RPBE//rev-vdW-DF2 predicts that CH3OH(ads) → CH2OH(ads) + H(ads) on acetylacetonate-covered Rh(111) (1.3 ligands/nm²) (1.57 nm² cell, acac: acetylacetonate) (remark: any barrier to entering the layer is left out) has a transition-state level on the energy profile, with the gas-phase reactant as zero of 0.85 eV.
rev-vdW-DF2 predicts that the elementary step BH3* → BH2* + H* on B-covered Ru(0001) with 23.6 preadsorbed B atoms per nm² (1.02 nm² cell) (remark: this method missed its lab check on clean surfaces' barriers; the layer has a lower arrangement that the search missed; the saddle has no imaginary mode on a rigid slab; counts from the reactant's rearranged layer; the top may be too high, as its layer is in a higher form than the reactant's; the search may have missed a lower arrangement of the layer) has a transition-state level on the energy profile, with the gas-phase reactant as zero of -1.57 eV and a change in apparent activation energy relative to the clean surface, both measured from the gas phase of 1.13 eV.
r²SCAN+rVV10//rev-vdW-DF2 gives the reaction AlH3(N(CH3)3)* → AlH2(N(CH3)3)* + H* on Al/Cu-terminated θ-CuAl2(101) (remark: the same calculation in rev-vdW-DF2 missed its lab check; the path may not begin at the reactant's pose; it probably has a faster way to split) a transition-state level on the energy profile, with the gas-phase reactant as zero of -1.26 eV.
RPBE//rev-vdW-DF2 predicts that the reaction Sc(N(CH3)2)3* → Sc(CH3NCH2)(N(CH3)2)2* + H* on Al/Sc-terminated Al3Sc(111) precovered with 3.4 CH3CH(CH2)CH3 per nm² (2.03 nm² cell) has a transition-state level on the energy profile, with the gas-phase reactant as zero of 4.74 eV.